formula, symmetry, case, measured, functional, result
BaAuO2, C2/m, "(110) surface, 20.6 Å film", -, SevenNet-0 (machine-learned potential), surface energy σ 0.53 J/m^2
La2Ir4GeSi3, P-4m2, "neutral Si vacancy (5-fold site), 30-atom cell, from the pure elements", -, r2SCAN, E_f 3.70 eV
NiV2Se6, C2/m, "Sn replacing vanadium, 1 in 6", -, HSE06+D3(BJ), DOS near EF (about ±0.4 eV) 0.197 states/eV per atom
chalcopyrite-type zinc germanium diphosphide, -, -, formation enthalpy -96.7 kJ/mol, HSE06, heat of formation -0.27 eV per atom